amorphous InGaZnO4, O atom (bonded to 1 In, 1 Ga and 2 Zn; 3.33 Å from the defect) at an O vacancy holding one H (charge -1; as H on metal; the missing O was bonded to 2 In, 1 Ga and 1 Zn; nearest metals In at 2.1 Å, Ga at 2.1 Å, Zn at 2.2 Å, In at 2.3 Å and Zn at 3.3 Å) by HSE06 on r2SCAN geometries (remark: such values missed their lab check; a learned potential made the glass; it may ionize in a larger cell; metals trap two of the electrons, and in HSE06 such forms are almost never as stable as charge +1) -> quadrupole coupling C_Q of ¹⁷O 2.35 MHz